Computed values

Within PBEsol, Si: the Si(001) surface with 1 Br, 1 Cl and 2 H added, structure d29f7f is found to have an energy relative to the starting structure of -1.59 eV.